First-principles data

SnN2S2 [C2/m, monoclinic] was studied in r2SCAN+rVV10, where its elastic constant C46 equals -1.7 GPa. Within r2SCAN meta-GGA, YSrS2 [R-3m, rhombohedral] is found to have a mean Bader atomic volume of strontium of 18.4 Å^3, a mean Bader atomic volume of yttrium of 15.6 Å^3 and a mean Bader atomic volume of sulfur of 30.5 Å^3. BiSnZn2Ba [P4/nmm, tetragonal] was studied in r2SCAN+rVV10, where its interband ε2 averaged over 800–2500 nm equals 17. HfZr2Pd4P4 [Pm] was studied in r2SCAN meta-GGA, where its compression modulus equals 149 GPa. rubidium triiodide [Pnma, orthorhombic] was studied in r2SCAN+rVV10, where its splitting of the top two valence bands equals 0.00 eV. Within r2SCAN meta-GGA, RhLaGeO [P4/nmm, tetragonal] is found to have an absolute value of eQV_zz/h at the oxygen nucleus of 0.365 MHz and a highest-frequency O NQR line of 0.109 MHz. SnGa5Mg4 [P4/mmm, tetragonal] was studied in r2SCAN meta-GGA, where its mean atomic volume equals 19.5 Å3/atom. ScTlK2Cl6 [R3, rhombohedral] was studied in r2SCAN+rVV10, where its nearest-neighbour bond length d(Sc–Cl) equals 2.49 Å, its nearest-neighbour bond length d(Tl–Cl) equals 3.04 Å and its nearest-neighbour bond length d(K–Cl) equals 3.06 Å. Mo(SO4)2 [P-1] was studied in r2SCAN+U+rVV10, where its VB effective density of states at 300 K equals 2.6e+20 per cm³, its energy separation to the next valence band of the same spin equals 0.91 eV and its magnitude of the VBM offset between spin channels equals 1.02 eV. U2As [P2_1/m, monoclinic] was studied in r2SCAN meta-GGA, where its net magnetization equals 0.47 T and its spin polarization at the Fermi level equals 35 %. Within r2SCAN meta-GGA, InRu6Hf5 [Immm, orthorhombic] is found to have an elastic constant C11 of 341 GPa, an elastic constant C12 of 123 GPa, an elastic constant C13 of 159 GPa, an elastic constant C22 of 378 GPa, an elastic constant C23 of 124 GPa and an elastic constant C33 of 341 GPa. Within r2SCAN meta-GGA, Sn2AgCa [Cmcm, orthorhombic] is found to have an electric field gradient Vzz at Ca of 0.80 ×10²¹ V/m², a ηQ(Ca) of 0.24, an absolute value of eQV_zz/h at the calcium nucleus of 0.786 MHz, a highest-frequency Ca NQR line of 0.167 MHz, an electric field gradient Vzz at Ag of 1.13 ×10²¹ V/m² and a ηQ(Ag) of 0.17. Within r2SCAN+U+rVV10, Fe2NaKI8 [C2/m, monoclinic] is found to have a mean Bader atomic volume of potassium of 24.1 Å^3, a mean Bader atomic volume of sodium of 10.1 Å^3, a mean Bader atomic volume of iron of 14.2 Å^3 and a mean Bader atomic volume of iodine of 53.0 Å^3. Within r2SCAN meta-GGA, Nb3ScC4 [Cmmm, orthorhombic] is found to have a N_3d(EF) of Sc in states/(eV·Sc atom) of 0.18, a N_4d(EF) of Nb in states/(eV·Nb atom) of 0.47 and a N_2p(EF) of C in states/(eV·C atom) of 0.16. Within r2SCAN meta-GGA, barium germanate [P-62m, hexagonal] is found to have an elastic constant C11 of 72.1 GPa, an elastic constant C12 of 32.2 GPa, an elastic constant C13 of 41.7 GPa, an elastic constant C33 of 193 GPa and an elastic constant C44 of 24.3 GPa. V2TiAs3 [Pmc2_1, orthorhombic] was studied in r2SCAN meta-GGA, where its mean atoms-in-molecules (AIM) charge on Ti equals 1.42 e, its mean atoms-in-molecules (AIM) charge on V equals 1.05 e and its mean atoms-in-molecules (AIM) charge on As equals -1.17 e.